{"formula": "Ga4 S1 Se1 Te2", "sg": "Pm, No. 6", "xc": "PBE+D3(BJ)", "remark": "doubtful", "total (electronic + ionic) dielectric constant": 11}